- clean amorphous HfO2, reaction Mo(CO)6 → Mo(CO)5* + CO, 1.19 nm² periodic slab, gas held at 10 Pa: transition-state theory on optB88-vdW//r2SCAN+rVV10 (remark: r2SCAN+rVV10 missed its lab check on sticking probabilities; one patch of a glass that a learned potential made) log10(net TOF / s⁻¹) at 150 °C, without competing reactions 0.3, log10(net TOF / s⁻¹) at 250 °C, without competing reactions 0.1, log10(net TOF / s⁻¹) at 350 °C, without competing reactions -0.1, log10(net TOF / s⁻¹) at 450 °C, without competing reactions -0.2
- clean TiN(100), reaction Ru(cymene)(chd) → Ru(chd)* + cymene* (Ru(cymene)(chd) = (1,3-cyclohexadiene)(p-cymene)ruthenium) at a full inhibitor layer of butanethiol (bound by BuSH → C4H9S* + ½ H2; 5.6 per nm²), less one molecule per cell,, 1.78 nm² periodic slab, gas held at 10 Pa: transition-state theory on optB88-vdW//r2SCAN+rVV10 (remark: not checked against measurements; a surface atom is drawn up, over an unknown barrier; from a constrained structure, not a true saddle; its electronic state is in doubt; the reference layer relaxed to a lower form; with estimated vibrations) log10 of the first-order rate constant for reaction of the adsorbed species, in s⁻¹, at 250 °C -53.5